Task: estimate the HSE06 result for Mg4K2Cs2SbP3 [I4mm].
Answer: atomic volume 29.6 Å³ per atom

Task: estimate the r2SCAN result for Ca2K2PAs [P4mm].
Answer: calculated VBM–CBM gap 2.03 eV

Q: What does HSE06 give for CaB2SiS6 [P1]?
A: The calculated lowest direct bandgap is 3.818 eV.

Task: estimate the PET-OMAD-S (machine-learned potential) result for NbAsP [C2/m].
Answer: bulk modulus B 131 GPa

Q: What does r2SCAN give for Sc2C [R-3m]?
A: The E_f is -0.63 eV/atom.

Q: What does HSEsol give for CsPtH2 [Cmcm] (on the lattice of FrPtH2)?
A: The calculated VBM–CBM gap is 0.00 eV.

Q: What does HSE06 give for LaO2 [P-1]?
A: The electronic density of states near the Fermi level (within about 0.2 eV) is 0.249 states/eV per atom.

Task: estimate the PBEsol result for Pd2ScLa [P4/mmm].
Answer: atomic volume 20.2 Å³ per atom

Q: What does PET-OMat-S (machine-learned potential) give for CoRuV6 [Pm-3]?
A: The Hill-averaged shear modulus GH is 90.57 GPa, the E_VRH is 237.8 GPa, the C11 is 379.6 GPa, the C12 is 127.2 GPa, the C44 is 72.36 GPa and the Hill-averaged Poisson ratio is 0.312.

Task: estimate the r2SCAN result for YTiCu2 [P4/mmm].
Answer: E_f -0.11 eV/atom

Task: estimate the r2SCAN result for CuCo2Pt6W3 [Cmmm].
Answer: density 18.22 g/cm^3, average nearest-neighbour interatomic distance 2.703 Å, a 3.898 Å, lattice parameter b 11.68 Å, cell parameter along the c axis 7.617 Å and mean Cu–neighbor distance (12 nearest neighbors) 2.720 Å

Q: What does r2SCAN give for InLuZn [P-62m] (remark: doubtful)?
A: The electronic density of states near the Fermi level (within about 0.2 eV) is 0.304 states/eV per atom.

Task: estimate the HSE06 result for HgCd3S2Te2 [P3m1].
Answer: E_f -0.52 eV/atom

Task: estimate the r2SCAN result for Zr3Nb [Pmm2].
Answer: electronic density of states near the Fermi level (within about 0.2 eV) 0.996 states/eV per atom, Fermi velocity averaged over the Fermi surface 3.567 10⁵ m/s, intraband plasma frequency ωp (isotropic average) 4.487 eV and orientation-averaged ρλ product 11.40 10⁻¹⁶ Ω m²

Q: What does PBEsol give for Ir2InAl [P4/mmm]?
A: The E_f is -0.48 eV/atom.

In the lab, Ba (Im-3m) shows a longitudinal speed of sound of 2.16 km/s.
Q: What does PBEsol give for hcp Ba [P63/mmc]?
A: The C13 is 1.02 GPa, the C33 is 21.15 GPa, the C44 is 5.49 GPa and the polycrystalline longitudinal sound velocity is 1.915 km s⁻¹.